We ran r2SCAN, from the Fermi surface on Gd2LuNi9 [R-3m] and found that its mean plasma energy ħω_p is 2.90 eV.